DFT results

Within PET-MAD-S 1.6 (machine-learned potential), Ca4SnGeP4 (Cm) (remark: doubtful: the cell and its end members may not have kept one structure) is found to have an energy of mixing from Ca2GeP2 and Ca2SnP2 in the Cmc21 structure of 4.156 meV/atom.